Computed values

formula  space group  case  theory  remark  top zone-centre optical mode [cm^-1]
tetragonal Ru3Ga  I4/mmm, No. 139  in the Mn3Ga lattice  MACE-MPA-0 (machine-learned potential)  without LO-TO splitting  262
monoclinic Tl3TeCl  C2/m, No. 12  -  r2SCAN+rVV10  without LO-TO splitting  136
monoclinic La4Ga4SeS  C2/m, No. 12  -  DFT (r2SCAN)  without LO-TO splitting  240
KRb3Ag4Se4  I4mm  -  hybrid DFT (HSE06)  without LO-TO splitting  137
monoclinic Pt2AgAu  P2/m, No. 10  +1% biaxial strain parallel to (001)  SOGGA  without LO-TO splitting  202
tetragonal SrAgBi  I41md, No. 109  at 2 GPa  DFT (r2SCAN)  without LO-TO splitting  160
tetragonal TaTiNb4Si4  P4/m, No. 83  +1% (001) biaxial strain, out-of-plane dimension fixed  SevenNet-0 (machine-learned potential)  without LO-TO splitting  375
orthorhombic InGa3Sb3As  Pmm2, No. 25  +0.75% [100] uniaxial strain  DFT (r2SCAN)  without LO-TO splitting  235